Simulation summary

rev-vdW-DF2 predicts that the reaction Ir(Me-amd)(CO)2* → Ir(Me-amd)(CO)* + CO* on Ir(111) precovered with 5.0 C2H5 per nm² (1.61 nm² cell, Me-amd: N,N'-dimethylacetamidinate) has an Ir-C bond length in the transition state (breaking bond) of 2.25 Å, a modulus of the imaginary harmonic frequency of the transition structure on a rigid slab of 248 1/cm, a Q_ads^TS (Bader, net) of -0.31 e and a zero-point vibrational energy correction to the forward reaction barrier of -0.05 eV.